First-principles data

| compound | space group | system | method | remark | computed band gap [eV] |
|---|---|---|---|---|---|
| TlMgCuS2 (thallium magnesium copper sulfide) | #13 | P = 1.5 GPa | PBEsol | - | 1.43 |
| K2TaNb5O16 (potassium tantalum niobium oxide) | #1 | - | HSE06 | - | 4.33 |
| Ag1 B2 Cu1 S2 Se2 | #5 | biaxial ε_∥ = -1.6%, (010) plane | HSE06 | - | 2.67 |
| BaSnSb2O8 | P-3m1 | - | PBEsol+D3(BJ) | - | 1.48 |
| Ta5V intermetallic | #123 | uniaxial [110] strain of +1.5% | HSE06 | - | 0.00 |
| Au2SnGeBr6 | R-3 | - | r2SCAN | doubtful: the cell's symmetry or starting geometry may have kept it from a lower structure | 1.49 |
| BaRhAl2 intermetallic | #166 | - | HSE06 | - | 0.00 |
| CuCdScS3 (copper cadmium scandium sulfide) | #8 | constrained to the CuCdGaS3 lattice | TASK | - | 1.92 |